DFT results

crystal; symmetry; functional; Eg^dir − Eg (DD-r2SCANH) [eV]
Be3HCO3(OH); Pm; DD-r2SCANH; 0.00
ilmenite-type NaBiO3; -; DD-r2SCANH with spin-orbit coupling; 0.07
Li2CaO2; P-3m1; DD-r2SCANH; 0.42
K2Na2Mg3H10 (potassium sodium magnesium hydride); I4/mmm; DD-r2SCANH; 0.54
LiCu2VSe4 (lithium copper vanadium selenide); P-42m; DD-r2SCANH with spin-orbit coupling; 0.20
LiBiO2 (lithium bismuth oxide); C2/c; DD-r2SCANH with spin-orbit coupling; 0.30
CsRbNiF6 (cesium rubidium nickel fluoride); F-43m; DD-r2SCANH with spin-orbit coupling; 0.08
ilmenite-type ZnSiO3; R-3; DD-r2SCANH with spin-orbit coupling; 0.21
ordered ZnGa0.5Al1.5O4; R-3m; DD-r2SCANH with spin-orbit coupling; 0.00
Rb3WO4F; P63mc; DD-r2SCANH with spin-orbit coupling; 0.00
sulvanite-type Cu3TaSe4; P-43m; DD-r2SCANH with spin-orbit coupling; 0.54
BiBr3 (bismuth bromide); C2/m; DD-r2SCANH with spin-orbit coupling; 0.00